First-principles data

Calculations on a Te atom (in C5H14OSbSiTe; bonded to Si and Sb) of the adsorbed product of the step O-Sb(OEt)2* + Te(SiMe3)2 → O-Sb(OEt)(Te(SiMe3))* + SiMe3(OEt) (earlier: Sb(OEt)3 binds at O-H and loses OEt as EtOH) on α-cristobalite SiO₂(101) slab with single (Q3) silanols at a coverage of 4.9 nm⁻² (surface coverage 0.61 nm⁻²) with r²SCAN ΔSCF on r²SCAN+rVV10 geometries (remark: not checked against measurements; the product may have lower forms) yield an initial-state part of the Te 3d5/2 shift (relative to Te bonded to 2 Si in gaseous Te(SiMe3)2) of 0.91 eV.